First-principles data

monoclinic TiGe2O6 (C2) by SCAN (remark: doubtful: it includes the strain energy of another functional's geometry) → energy of mixing from GeO2 and TiO2 in the P3221 structure -1.029 meV/atom